{"compound": "monoclinic C2 Fe1 Y2(001) surface", "space_group": "C2/m", "system": "16.9 Å thick", "method": "r²SCAN", "surface energy σ [J m-2]": 1.94}
{"compound": "tetragonal K1 P2 Rh2(100) surface", "space_group": "I4/mmm", "system": "3.9 Å thick", "method": "r2SCAN+D3(BJ)-ATM", "surface energy σ [J m-2]": 1.27}
{"compound": "orthorhombic Au2 Cu3(110) surface", "space_group": "Immm", "system": "8.6 Å thick", "method": "r²SCAN", "surface energy σ [J m-2]": 1.23, "measured": "Cu0.6Au0.4 (alloy): mean surface energy 0.93 J/m² (1123 K)"}
{"compound": "tetragonal Ba1 In2 Pt1 Rh1(100) surface", "space_group": "P4/nmm", "system": "7.0 Å thick", "method": "PET-OMat-S (machine-learned potential)", "surface energy σ [J m-2]": 0.73}
{"compound": "tetragonal Al4 Cu5(110) surface", "space_group": "I4/mmm", "system": "22.2 Å thick", "method": "PET-MAD-S 1.6 (machine-learned potential)", "surface energy σ [J m-2]": 1.46}
{"compound": "tetragonal Ca1 Ga1 Si1 Zn2(100) surface", "space_group": "I-4m2", "system": "4.0 Å thick", "method": "HSE", "remark": "doubtful: it includes the strain energy of another functional's geometry", "surface energy σ [J m-2]": 0.78}
{"compound": "CaNiAsN", "space_group": "P4/nmm", "system": "(100) surface, 5.5 Å film", "method": "r2SCAN+rVV10", "surface energy σ [J m-2]": 1.40}
{"compound": "monoclinic Au1 Cu2 Pd2(001) surface", "space_group": "C2/m", "system": "12.9 Å thick", "method": "HSE", "remark": "doubtful: it includes the strain energy of another functional's geometry", "surface energy σ [J m-2]": 1.50}
{"compound": "monoclinic Hf6 N5(110) surface", "space_group": "C2/m", "system": "9.1 Å thick", "method": "GGA-PBEsol", "surface energy σ [J m-2]": 2.52}
{"compound": "tetragonal Fe1 O6 Sb2(100) surface", "space_group": "P4_2/mnm", "system": "4.7 Å thick", "method": "r²SCAN", "surface energy σ [J m-2]": 1.27}
{"compound": "monoclinic N1 Ta1 V2(001) surface", "space_group": "C2/m", "system": "11.3 Å thick", "method": "MACE-MPA-0 (machine-learned potential)", "surface energy σ [J m-2]": 2.76}
{"compound": "CoNi3Cu2", "space_group": "P4mm", "system": "(110) surface, 7.0 Å film", "method": "r²SCAN", "surface energy σ [J m-2]": 2.23}
{"compound": "tetragonal Pd4 Si2 Sr1(001) surface", "space_group": "P4_2/mnm", "system": "3.8 Å thick", "method": "GGA-PBEsol", "surface energy σ [J m-2]": 1.47}
{"compound": "monoclinic Al1 As5 B2 Ga2(010) surface", "space_group": "Cm", "system": "5.6 Å thick", "method": "MACE-MPA-0 (machine-learned potential)", "surface energy σ [J m-2]": 0.46}
{"compound": "SC16 gallium(III) arsenide(001) surface", "system": "10.4 Å thick", "method": "PET-OMat-S (machine-learned potential)", "surface energy σ [J m-2]": 0.40, "measured": "GaAs (zinc-blende, F-43m): surface energy 0.86 J/m² ((110) face)"}
{"compound": "LaFe2C2", "space_group": "Fddd", "system": "(010) surface, 6.4 Å film", "method": "optB88-vdW", "remark": "doubtful: it includes the strain energy of another functional's geometry", "surface energy σ [J m-2]": 1.67}